a free-standing (101) film of 4 cation layers cut from anatase (I41/amd) TiO2, bare by r2SCAN on r2SCAN+rVV10 geometries (remark: not checked against measurements; these methods wrongly put other TiO2 phases below rutile) => ΔE vs. bulk rutile (P42/mnm) 158.7 meV per cation, bulk energy of the corresponding polymorph with respect to rutile (P42/mnm) -42.5 meV per cation
gaseous BrCN⁺, doublet, cation of: cyanogen bromide by ωB97X-D3(BJ) => net Hirshfeld charge on the Br atom 0.69 e, net Hirshfeld charge on the C atom 0.21 e, net Hirshfeld charge on the N atom 0.10 e, spin population (Hirshfeld) of the bromine atom 0.45, spin population (Hirshfeld) of the carbon atom 0.07, spin population (Hirshfeld) of the nitrogen atom 0.48
beta-Ga<sub>2</sub>O<sub>3</sub>, F<sub>i</sub> defect by HSE06 hybrid DFT (remark: a lower state may be missing; the guest may have taken a host atom's site; the host's gap may be too narrow; this method missed its lab check) => charge-state transition level (+2/+1) referenced to the VBM 1.05 eV, charge-state transition level (+2/+1) under the CBM 3.18 eV, charge-state transition level (+1/-1) referenced to the VBM 1.92 eV, charge-state transition level (+1/-1) under the CBM 2.31 eV
gas-phase dissociation SiF3(OSiMe3) → SiF3 + OSiMe3 by PBE0-D3(BJ)//ωB97X-D3(BJ) (remark: not checked against measurements) => dissociation energy at 0 K 6.01 eV
the gas-phase dissociation WCp(CO)(NO)⁺ → W(CO)(NO)⁺ + Cp by ωB97M-V//ωB97X-D3(BJ) (remark: not checked against measurements; the double hybrid and the other functionals disagree; a ground state's spin is unsure; spin-contaminated) => dissociation energy at 0 K 5.40 eV
Mo<sub>2</sub>N(001) slab (β phase, Mo/N termination) with Mo(C<sub>6</sub>H<sub>6</sub>)<sub>2</sub>(NH<sub>3</sub>) adsorbed by RPBE//rev-vdW-DF2 (remark: the same calculation in rev-vdW-DF2 missed its lab check) => energy of formation from Mo(s), CH<sub>4</sub>(g), NH<sub>3</sub>(g) and H<sub>2</sub>(g) 14.44 eV
c-BP, Hf<sub>B</sub> defect, q = +1, with off-site relaxation of the hafnium atom by DFT (PBEsol) (remark: from a small supercell, whose images affect the defect strongly) => on-site force constant of Hf along the softest direction 9.6 eV/Å², intermediate principal on-site spring constant k<sub>mid</sub> of hafnium 29.4 eV/Å², on-site IFC of Hf (stiffest axis) 29.4 eV/Å²
clean C54 TiSi<sub>2</sub>(001) surface, N atom (in N2; bonded to N, and to Ti of the surface) of reacted N2O (split into N2 (on Ti) and O (on Si and Ti)), coverage = 0.64/nm2 by PBEsol ΔSCF on r2SCAN+rVV10 geometries (remark: its lab check passed, but had no case like this; the thin slab distorts; the surface is metastable, as it has a lower form; other products may be lower) => N 1s BE (vs. E<sub>F</sub>, one-point calibration to experiment) 399.97 eV
the aqueous oxidation of the In-P bond of InCl2(H2O)-PH2 (a cluster model of InP) by H2O2, 3 further explicit waters, etchant at 1 mol/L, multistep oxidation by ωB97M-V/C-PCM//B3LYP-D4 (remark: this method missed its lab check; probably too high, as this functional overestimates saddles with a long O-O bond; the metal has fewer neighbors than in many solids, so may react far more easily than its film; the metal may hold too few waters; ωB97M-V's barriers on metals are below measured ones) => ΔG‡ at 25 °C (maximum rise in G from the reactants or any prior minimum) 93.4 kJ/mol, log10 of the per-bond transition state theory rate in s⁻¹ at 25 °C in 1 M etchant -3.6
Ta (Im-3m), Mo on Ta's site at the coherent twin boundary on (112), after sliding sideways from the ideal structure by r2SCAN meta-GGA => Bader charge on Mo at the site closest to the fault plane -0.60 e, d<sub>NN</sub>(Mo), site closest to fault plane 2.758 angstrom, Bader charge of Mo far from the fault -0.65 e, shortest interatomic distance to Mo at a site far from the fault 2.804 angstrom, ΔV<sub>rel</sub> at a site remote from the fault plane -2.7 Å³
Ni<sub>2</sub>LiSi (Fm-3m) by RPBE + Boltzmann transport with electron-phonon scattering (remark: the same calculation in r2SCAN missed its lab check) => phonon-limited electrical resistivity at 295 K 6.87 μΩ·cm, λ<sub>mfp</sub> at 295 K, from ρλ/ρ<sub>e</sub>-ph 9.52 nm
densified glassy SiO<sub>2</sub>, one H2 molecule, most stable location in one simulation box, center-to-nearest-atom distance in undisturbed glass: 2.64 Å, shortest contact: H···O 2.47 Å by r2SCAN+rVV10 (remark: not checked against measurements; the glass is a bond-switching model) => incorporation energy relative to the isolated gas species (negative if bound) -0.07 eV, change in zero-point energy on dissolution 0.12 eV